Computed values

| crystal | space group | system | method | remark | result |
|---|---|---|---|---|---|
| Ni2Al3 | P-3m1 | Y migration by the vacancy mechanism, on Al's site, paired with a vacancy of Al | DFT (r2SCAN) | - | net Bader charge of the Y atom in the transition state 1.50 e; magnetic moment of Y at the transition state 0 μ_B; transition-state relaxation volume 10.4 Å^3; shortest Y-Ni interatomic distance at the saddle point 2.51 angstrom; shortest Y-Al interatomic distance at the saddle point 2.85 angstrom |
| polar orthorhombic (Pca21) HfO2 with La on 6.25% of the cation sites and Ta on 6.25% of the cation sites | - | clamped to the polar phase's (001) plane at +2% biaxial strain, in its own lowest orientation, one quasi-random Hf28La2Ta2O64 cell | DFT-PBEsol | not checked against measurements | smallest pseudocubic lattice constant 4.995 angstrom; second-longest pseudocubic lattice parameter 5.158 angstrom; longest cell edge in the pseudocubic setting 5.356 angstrom |
| theta-alumina | - | zinc interstitial, lowest-energy structure on the migration pathway | DFT-PBEsol | not checked against measurements | relaxation volume (charge state +2, electron reservoir at the VBM) 13.6 Å^3; relaxation volume (charge state +2, electron reservoir at the CBM) 28.0 Å^3 |
| amorphous indium gallium zinc oxide with an atomic ratio of In:Ga:Zn = 1:2:1 | - | In atom (bonded to 6 O; 3.76 Å from the defect) at an O vacancy with one H 3.9 Å away (charge -1; as H on metal; the missing O was bonded to 2 Ga and 1 Zn; the metals nearest to the vacant site are Ga at 1.3 Å, Ga at 2.1 Å, In at 2.1 Å, Ga at 3.3 Å and Ga at 3.4 Å) | LAK on r2SCAN geometries | such values missed their lab check, which had only other elements; a learned potential made the glass; metals trap two of the electrons, and in HSE06 such forms are almost never as stable as charge +1 | ¹¹⁵In quadrupole coupling C_Q (eQV_zz/h) 223 MHz |
| amorphous In-Zn mixed oxide with a molar In-to-Zn ratio of 1:5 | - | O atom (bonded to 4 Zn; 2.82 Å from the defect) at an O vacancy (charge 0; the missing O was bonded to 4 Zn; nearest metals Zn at 1.7 Å, Zn at 1.8 Å, Zn at 1.9 Å, Zn at 2.1 Å and Zn at 3.2 Å) | DFT (r2SCAN) | such values missed their lab check; a learned potential made the glass; it may ionize in a larger cell; the sign means little, as η is near 1 | C_Q(¹⁷O) 2.21 MHz; electric-field-gradient (EFG) asymmetry η 0.97 |
| (001) superlattice composed of the perovskites SrTiO3 and CaTiO3 | - | 3/1 SL, zero-stress cell, space group 26 (Pmc2₁), pseudocubic frame, a ≤ b | DFT (LDA) | the same calculation in PBEsol on the r2SCAN+rVV10 structure missed its lab check | high-frequency dielectric constant along a 6.19; electronic dielectric constant ε∞ along b 6.19; clamped-ion dielectric constant in the c direction 6.25 |
| beta-gallium oxide | No. 12 | iron–fluorine complex (Fe_Ga–F_O), ground-state configuration in each charge state | DFT (r2SCAN) | the supercell may bias an open shell's anisotropy; not checked against measurements | linear strain dependence of the formation energy under in-plane biaxial tension on (001), defect charge +1, Fermi level pinned at the valence band edge -40 meV/%; ∂E_form/∂ε for [100] uniaxial loading with free lateral relaxation, tensile strain positive, charge +1, Fermi energy at the VBM 7 meV/% |
| tetragonal ruthenium dioxide (RuO2) | No. 136 | bound Cl–vacancy pair, with the vacancy on the Ru site,, Cl neighboring 1 O, incl. Ru vacancy formation, μ_Cl from HCl with H2 as product, μ_Ru from pure Ru | PBEsol on rescaled r2SCAN geometries | not checked against measurements; run without spin, though r2SCAN would give the crystal moments | solution energy E_sol excluding zero-point energy 5.75 eV; ZPE-corrected solution energy (ZPE from r2SCAN) 5.75 eV |